DFT results

Crystal & Space group & System & Method & Remark & Result & experimental value \\
\hline
ordered AlP$_{0.75}$Sb$_{0.25}$ & Cm & - & GFN1-xTB (tight binding) & - & lowest ω$_{opt}$(Γ) (< 0 if imaginary) 39.82 cm-1 & - \\
CaF2-type NiSi$_{2}$ & - & - & DFT-PBE & - & lowest ω$_{opt}$(Γ) (< 0 if imaginary) 296.5 cm-1 & - \\
Ge$_{5}$Si & Imm2 & +1.5% biaxial strain in the (001) plane & DFT (LDA) & - & lowest ω$_{opt}$(Γ) (< 0 if imaginary) 83.50 cm-1 & - \\
SnHfO$_{4}$ & Cmmm & -1.2% uniaxial strain along [001] & DFT-PBEsol & - & lowest ω$_{opt}$(Γ) (< 0 if imaginary) 120.1 cm-1 & - \\
bulk Janus 3R-MoSSe & - & -2% biaxial strain in the (0001) plane & optB88-vdW & - & lowest ω$_{opt}$(Γ) (< 0 if imaginary) 200.2 cm-1 & - \\
CuAu-ordered Ga2AsSb & P-4m2 & +2.4% biaxial strain in the (001) plane & MACE-MPA-0 (machine-learned potential) & - & lowest ω$_{opt}$(Γ) (< 0 if imaginary) 65.97 cm-1 & - \\
BiSbSe$_{3}$ & - & 2D sheet & DFT-PBE & - & lowest ω$_{opt}$(Γ) (< 0 if imaginary) 45.21 cm-1 & - \\
HfTa2C3 & I4/mmm & - & DFT-PBE & - & lowest ω$_{opt}$(Γ) (< 0 if imaginary) 136.6 cm-1 & - \\
AlLaS$_{3}$ & I$\bar{4}$m2 & - & DFT-PBEsol & - & lowest ω$_{opt}$(Γ) (< 0 if imaginary) 26.91 cm-1 & - \\
wurtzite CdS & - & - & DFT-PBEsol & - & lowest ω$_{opt}$(Γ) (< 0 if imaginary) 41.96 cm-1 & - \\
AlLuO$_{3}$ & R32 & - & DFT (LDA) & - & lowest ω$_{opt}$(Γ) (< 0 if imaginary) 141.3 cm-1; average electronic part of the relative permittivity 3.982; polarization-averaged long-wavelength refractive index 1.995; extraordinary minus ordinary refractive index -0.073 & AlLuO3 (Pnma): refractive index 1.94 (single crystal, at 365 nm, Ce-activated) \\
Fe$_{3}$Mn & P2/m & - & MACE-MPA-0 (machine-learned potential) & - & lowest ω$_{opt}$(Γ) (< 0 if imaginary) 114.4 cm-1 & - \\
Al3PAs2 & P3m1 & - & DFT-PBEsol & - & lowest ω$_{opt}$(Γ) (< 0 if imaginary) 65.21 cm-1; average electronic part of the relative permittivity 9.116 & - \\
TiAl2 & Cmmm & -2.4% biaxial strain in the (001) plane & PET-OMAD-S (machine-learned potential) & - & lowest ω$_{opt}$(Γ) (< 0 if imaginary) 224.2 cm-1 & - \\
VCr7N8 & P3m1 & - & SevenNet-0 (machine-learned potential) & doubtful & lowest ω$_{opt}$(Γ) (< 0 if imaginary) -48.92 cm-1 & - \\
Co2NiSi6 & P-3m1 & - & DFT-r2SCAN & - & lowest ω$_{opt}$(Γ) (< 0 if imaginary) 104.3 cm-1 & - \\
CuSn4 & Ccce & - & PET-MAD-S 1.6 (machine-learned potential) & doubtful & lowest ω$_{opt}$(Γ) (< 0 if imaginary) 19.04 cm-1 & - \\
rock-salt InN & Fm$\bar{3}$m & -1.6% uniaxial strain along [001] & MACE-MPA-0 (machine-learned potential) & - & lowest ω$_{opt}$(Γ) (< 0 if imaginary) 185.2 cm-1 & - \\
Hf$_{2}$CaSnO$_{6}$ & Amm2 & - & DFT (LDA) & - & lowest ω$_{opt}$(Γ) (< 0 if imaginary) -89.91 cm-1 & - \\
wurtzite InSb & P6$_{3}$mc & -1.5% biaxial strain in the (0001) plane & DFT-PBEsol & - & lowest ω$_{opt}$(Γ) (< 0 if imaginary) 28.91 cm-1 & - \\
ordered In$_{0.4}$Ga$_{0.6}$N & R3m & - & PET-MAD-S 1.6 (machine-learned potential) & - & lowest ω$_{opt}$(Γ) (< 0 if imaginary) 59.98 cm-1 & - \\
HfNbO₄ & P4̄m2 & - & MACE-MPA-0 (machine-learned potential) & - & lowest ω$_{opt}$(Γ) (< 0 if imaginary) 60.39 cm-1 & - \\
Ti$_{2}$LaKO$_{6}$ & Amm2 & - & MACE-MPA-0+D3(BJ) (machine-learned potential) & doubtful & lowest ω$_{opt}$(Γ) (< 0 if imaginary) 51.64 cm-1 & - \\
wurtzite BN & - & - & DFT-PBE & - & lowest ω$_{opt}$(Γ) (< 0 if imaginary) 472.2 cm-1 & - \\